TASK on r2SCAN geometries predicts that aluminum-doped ZnTe (F-43m) with a dopant concentration of 2.8×10²⁰ atoms/cm³ (1.56% of the zinc replaced) (periodic array of neutral dopants, at the undoped r2SCAN+rVV10 lattice, no spin-orbit coupling) (remark: not checked against measurements) has a shift of the valence band edge on doping (aligned at the host's cores) of -0.028 eV, a spectral weight kept by the valence band edge of 98 %, a share of the valence band edge on Al of 0.1 %, a shift of the conduction band edge on doping (aligned at the host's cores) of -0.044 eV, a spectral weight kept by the conduction band edge of 97 % and a share of the conduction band edge on Al of 2.2 %.
CCSD(T)//ωB97X-D3(BJ) gives the gas-phase dissociative electron attachment e⁻ + GaMe(Me-amd) → Ga(Me-amd)⁻ (rearranged) + CH3 (Me-amd: N,N'-dimethylacetamidinato) (remark: not checked against measurements) a thermochemical threshold energy at 0 K of 1.50 eV.
rev-vdW-DF2 predicts that the reaction CH3CH(CH3)OH* → CH3CH(CH3)O* + H* on Ru(0001) precovered with 1.3 COD per nm² (1.59 nm² cell, cod: 1,5-cyclooctadiene) has a O-H distance in the transition state (breaking bond) of 1.41 Å, a magnitude of the transition state's imaginary frequency (rigid slab) of 1163 cm-1, a net Bader charge on the adsorbate in the transition state of -0.40 e and a zero-point correction to the forward barrier of -0.23 eV.
r²SCAN predicts that an additional vanadium atom in the amorphous W2C matrix (relaxed from the largest voids, mean over sites) (remark: this method missed its lab check; a learned potential made the glass; the glass settled further at some sites; single hops understate the barrier to diffusion) has a barrier of the easiest single hop of 1.81 eV and a solution energy at the easiest hop's saddle (against bulk V) of 1.32 eV.